Calculated properties

compound & symmetry & system & theory & remark & result & experimental value \\
\hline
(110)-oriented TlSe-type In₀.₅Ga₀.₅Te surface & - & - & r2SCAN+rVV10 & - & ionization potential 4.3 eV & - \\
(110)-oriented TiC₅₃ surface & F-43m & - & r2SCAN meta-GGA & - & work function 4.6 eV & - \\
BiScO4 & Pca21 & - & r2SCAN meta-GGA & - & volume 13 Å³ per atom & - \\
HgCd₃Zn₂Te₂Se₄ & P-4m2 & - & r2SCAN+rVV10 & - & shear modulus 17 GPa; Young's modulus 47 GPa & - \\
Na₅InC₁₂(BH₄)₂ & P3m1 & - & r2SCAN+rVV10 & - & elongation of the equilibrium shape 1; share of the equilibrium shape on its main form of face 81 % & - \\
MnFeCr₁₀N₁₂ & P4mm & neutral V(N) center, in the nitrogen-rich limit & r2SCAN meta-GGA & - & defect formation energy 0.5 eV & - \\
Bi₂O₃ (bismuth sesquioxide) & Fd-3m & ion: O, by: vacancy, charge: -2, directions: 1 & r2SCAN (on a learned potential's structures, which DFT didn't relax again where its forces were small, with any size correction from that potential's own relaxations) & here with no correction for the supercell's size & migration barrier for O²⁻ by vacancies along the easiest path 0.32 eV & - \\
Nb6Hg2Ga2C3 & P-3m1 & - & r2SCAN+rVV10 & - & energy of formation -0.5 eV per atom & - \\
(211)-oriented La₃MgO surface & Pm-3m & - & r2SCAN+rVV10 & - & surface energy 1.1 J/m² & - \\
SrRh & Cmcm & - & r2SCAN meta-GGA & - & volume 28 Å³ per atom & - \\
LiTaMoO6 & P-421m & - & HSE06 hybrid DFT & - & energy of formation -2.4 eV per atom & - \\
Tl3CdBr2Cl3 & C2/m & (113) surface & r2SCAN+rVV10 & - & surface energy 0.3 J/m² & - \\
CaFe₂Pt & Cmcm & - & r2SCAN meta-GGA & - & shear modulus 22 GPa; Young's modulus 60 GPa & - \\
CuAl₃O₆ & C2 & - & r2SCAN+U & - & bulk modulus 241 GPa & - \\
(112)-oriented orthorhombic MnCoGe surface & - & - & r2SCAN meta-GGA & - & work function 4.5 eV & - \\
InAs (indium monoarsenide) & R3m & - & the study of doping limits (r2SCAN, against HSE06's band edges) & - & p-type doping limit above the valence-band top -0.60 eV; n-type doping limit below the conduction-band bottom -1.29 eV & - \\
(100)-oriented KLa₃Te₄ surface & I4/mmm & - & r2SCAN+rVV10 & - & work function 2.7 eV & - \\
(210)-oriented CsSr₂LaMg₈Al₈N₁₆ surface & I4/m & - & r2SCAN meta-GGA & - & surface energy 1.3 J/m² & - \\
Ag₂SnSe₃ & Cc & - & r2SCAN meta-GGA & - & energy of formation -0.3 eV per atom & - \\
Ga₃RhO₆ & C2/m & - & HSE06 hybrid DFT & - & calculated least direct gap 3.29 eV & - \\
(01-18)-oriented BeNiAl₄O₈ surface & R-3m & - & r2SCAN+U & - & surface energy 1.6 J/m² & - \\
SrCoAl₂ & Cmcm & - & r2SCAN meta-GGA & - & shear modulus 39 GPa; Young's modulus 94 GPa & - \\
KZnHTe & P63mc & neutral Zn vacancy & r2SCAN+rVV10 & - & change of the net moment by a vacancy 0.00 μB & - \\
wurtzite gallium monophosphide & - & - & r2SCAN meta-GGA & - & energy of formation -0.5 eV per atom & GaP (zincblende, F-43m): formation enthalpy = -102.5 kJ/mol, or -0.5312 eV/atom (300 K) \\
Cs₂Rb₂Hf₅O₁₂ & P-3 & - & r2SCAN+rVV10 & - & energy of formation -3.2 eV per atom & - \\
ThNp₃O₈ & Pm-3m & - & r2SCAN meta-GGA & - & energy of formation -3.8 eV per atom & - \\
K₂Ba₉Sn₃O₄ & Cmmm & - & r2SCAN+rVV10 & - & shear modulus 24 GPa; Young's modulus 59 GPa & - \\
Ni₈Zn₃Ga₃Sn₁₀ & R3m & - & r2SCAN meta-GGA & - & energy of formation -0.2 eV per atom & - \\
(001)-oriented Bi₂Cr₄O₁₅ surface & C2 & - & HSE06, as a correction to r2SCAN+rVV10 & - & ionisation energy by HSE06 9.54 eV; electron affinity by HSE06 at the most stable face 6.58 eV & - \\
(110)-oriented LuNiSi₂ surface & Cmcm & non-spin-polarized & r2SCAN meta-GGA & - & surface energy 1.6 J/m² & - \\
LiNd₃CuSn(SO₄)₄(TeO₃)₄ & P1 & - & r2SCAN+U & - & energy of formation -2.0 eV per atom & - \\
YAl₁₅N₁₆ & Pmm2 & - & r2SCAN meta-GGA & - & energy of formation -1.6 eV per atom & - \\